* hexagonal Ba₄SrLa₃Zn₃TaO₁₅ (space group P6₃mc, #186): r²SCAN ρ_calc 6.56 g cm⁻³, E_hull (compound itself excluded from the hull) 2 meV/atom, cohesive energy per atom 5.79 eV/atom
* tetragonal Li₃Y₄MgSn₄Bi₄ (space group P4̄2m, #111): r²SCAN+rVV10 net magnetization 0.00 Bohr magnetons per atom
* cubic nickel(IV) oxide (space group Pa3̄, #205): r²SCAN+U net magnetization 0.00 Bohr magnetons per atom
* ZrNb13N (space group P4/mmm): r²SCAN ρ_calc 8.35 g cm⁻³, E_hull (compound itself excluded from the hull) 15 meV/atom, cohesive energy per atom 6.52 eV/atom, DOS at the Fermi level 1.21 per eV per atom